Simulation summary

In5GaPSb5 in Cm, No. 8, Mg substituting for In (Mg_In) (site 1 of 5), 1 out of 15 by PBEsol => ΔE_sub -0.01 eV
CuAsSe in Pnma, Ge substituting for As, 1 in 8 by HSE06 (remark: doubtful: it includes the strain energy of another functional's geometry) => ΔE_sub 0.11 eV
L12 Pt3Ag in Pm-3m, Rh substituting for Ag, 1 in 8 by LDA (remark: doubtful: it includes the strain energy of another functional's geometry) => ΔE_sub -0.22 eV
Nb2TiVO8 in Imm2, No. 44, S substituting for O (S_O) (site 1 of 4), 1 out of 24 by r2SCAN => ΔE_sub 4.15 eV
Ga7AlSe6S2 in P3m1, No. 156, Te substituting for S (Te_S) (next to 3 Ga), 1 out of 6 by optB88-vdW (remark: doubtful: it includes the strain energy of another functional's geometry) => ΔE_sub 0.97 eV
alpha-FeSi2, Ru substituting for Fe (Ru_Fe), 1 out of 8 by r2SCAN+rVV10 => ΔE_sub -0.27 eV
YTaN2 in P63/mmc, No. 194, Gd substituting for Y (Gd_Y), 1 out of 8 by r2SCAN => ΔE_sub 0.46 eV
SrPd4In in F-43m, Co substituting for Pd, 1 in 16 by r2SCAN => ΔE_sub 0.86 eV